DFT results

RPBE//rev-vdW-DF2 predicts that CH$_3$-precovered (6.5 nm⁻²), Si-terminated TaSi$_2$(10-12) with adsorbed TaF$_5$ (supercell area of 1.53 nm²) (remark: a rough estimate, and no saddle) has an adlayer penetration energy, referenced to the gas-phase molecule of 2.17 eV.
optB88-vdW//rev-vdW-DF2 predicts that Al(CH3CH(CH2)CH3)3 adsorbed on Al/Ni-terminated NiAl(110) precovered with 1.2 iPr-amd per nm² (1.64 nm² cell, iPr-amd: N,N'-diisopropylacetamidinate) (remark: a rough estimate, and no saddle; the path's top lies elsewhere) has an adlayer penetration energy, referenced to the gas-phase molecule of 0.98 eV.
r2SCAN+rVV10//rev-vdW-DF2 predicts that H$_2$ on I-precovered Mo(321) (6.3 I/nm²) (supercell area of 1.11 nm²) (remark: a rough estimate, and no saddle) has an adlayer penetration energy, referenced to the gas-phase molecule of 0.30 eV.
optB88-vdW//rev-vdW-DF2 predicts that Al(CH3CH(CH2)CH3)3 adsorbed on Al-terminated θ-CuAl2(001) precovered with 7.1 Cl per nm² (supercell area of 1.83 nm²) (remark: a rough estimate, and no saddle; the path's top lies elsewhere) has an adlayer penetration energy, referenced to the gas-phase molecule of 0.40 eV.
optB88-vdW//rev-vdW-DF2 gives C$_2$H$_5$-precovered (5.0 nm⁻²), Al-terminated Al$_3$Ta(110) with adsorbed TaF$_5$ (supercell area of 1.4 nm²) (remark: a rough estimate, and no saddle; the path's top lies elsewhere) an adlayer penetration energy, referenced to the gas-phase molecule of 0.60 eV.
rev-vdW-DF2 gives H2 adsorbed on Rh(211) precovered with 15.0 H per nm² (1.07 nm² cell) (remark: a rough estimate, and no saddle) an adlayer penetration energy, referenced to the gas-phase molecule of 0.12 eV.
RPBE//rev-vdW-DF2 gives Ti(CH3)Cl3 adsorbed on Si-terminated C54-TiSi2(111) precovered with 3.7 N(CH3)2 per nm² (1.36 nm² cell) (remark: a rough estimate, and no saddle) an adlayer penetration energy, referenced to the gas-phase molecule of 1.89 eV.